Simulation summary

| Crystal | System | Theory | Remark | Result |
|---|---|---|---|---|
| amorphous HfOF2 | ligand transfer F* + SiCl2(CH3)2 → Cl* + SiFCl(CH3)2, which hands Cl to a top Hf atom (originally bonded to 6 F), 1.39 nm² cell | HSE06-D3(BJ)//r2SCAN+rVV10 | r2SCAN+rVV10 missed its lab check on barriers; a more strongly bound state lies off this path; one site of one small amorphous model; the barrier may be largely the molecule's release from another site | overall barrier (largest rise from any state to a later one, desorption included) 1.06 eV |
| (111)-oriented germanium in which every top surface atom carries one H atom | etch step (*Ge)GeF3 + HF(g) + H2O(g) → *GeH + GeF4(g) + H2O(g) (HF breaking the last Ge-Ge back bond, with H2O as the proton's relay; once the site has reacted with 2 HF), A_cell = 1.25 nm² | r2SCAN+rVV10 | this method missed its lab check on barriers; a barrierless path may exist; a better way to the gas may need less; a lower path may exist; other bonds change too; the product probably lies well above its usual form | overall barrier (largest rise from any state to a later one, desorption included) 2.40 eV |
| inward diffusion of H at the Si/Ti-terminated C54-TiSi2(131) surface | axes a < b < c, the most weakly bound atom of an adsorbed layer of 9.5 H atoms/nm² (7 per cell), with the others left on the surface, from its most stable site on the surface to that up to 2.15 Å deep | RPBE on rescaled rev-vdW-DF2 geometries | not checked against measurements | overall barrier (without zero-point energy) 0.93 eV |
| amorphous HfO₂ (6.7 F nm⁻²) | ligand transfer F* + HI → I* + HF, which hands I to a top Hf atom (originally bonded to 5 F and 1 O), 1.19 nm² slab cell | RPBE//r2SCAN+rVV10 | r2SCAN+rVV10 missed its lab check on barriers; a more strongly bound state lies off this path; one patch of a glass that a learned potential made; the barrier may be largely the molecule's release from another site; the products lie above the transition state; the saddle covers only part of the step; the surface is metastable, as it has a lower form | overall barrier (largest rise from any state to a later one, desorption included) 0.53 eV |
| near-surface diffusion of atomic F into the Mo(111) slab | fluorine coverage 1.9 nm⁻², from the most favorable site on the surface to the most favorable one at most 2.15 Å beneath it | r2SCAN+rVV10 on rescaled rev-vdW-DF2 geometries | not checked against measurements | overall barrier (without zero-point energy) 6.02 eV |
| AlN(0001), with OH on three in four of the top Al atoms and H2O on the rest | etch step *Al + *OH + HCl(g) → *Al-Cl + H2O(g) (HCl turning OH into H2O), 1.00 nm² cell | r2SCAN+rVV10 | not checked against measurements; a higher saddle may lie on the way; includes a rearrangement after desorption; other bonds change too; the polar slab has an unscreened field; the saddle covers only a later part of the step; the saddle may be that of another motion; the surface is metastable, as it has a lower form | overall barrier (largest rise from any state to a later one, desorption included) 0.59 eV |
| inward diffusion of N at the Si-terminated hexagonal MoSi₂(10-11) surface | θ_N = 5.6 nm⁻² (4 atoms/cell), least-bound atom, IS: lowest subsurface minimum at depth ≤ 2.15 Å, FS: lowest minimum at depth 2.15–4.3 Å, rest of the adlayer still adsorbed | RPBE on rescaled rev-vdW-DF2 geometries | not checked against measurements; the layer reconstructs the surface, and other reconstructions may be lower; metastable, as a structure with another adatom moved lies lower; a lower route may have been missed | overall barrier (without zero-point energy) 2.22 eV |
| bare α-Al2O3(1-102) | etch step *Al + *OH + HCl(g) → *Al-Cl + H2O(g) (HCl turning OH into H2O; once the site has reacted with 1 HCl), 1.22 nm² cell | RPBE//r2SCAN+rVV10 | not checked against measurements; a higher saddle may lie on the way; includes a rearrangement after desorption; the saddle covers only a later part of the step | overall barrier (largest rise from any state to a later one, desorption included) 0.88 eV |